Computed values

AM05 predicts that BeMgCd₂TeSe₃ [Cm] has an electron effective mass of 0.14 m_0. PBEsol+D3(BJ) gives BaSnN₂ [I-42d] an electron effective mass of 0.29 m_0.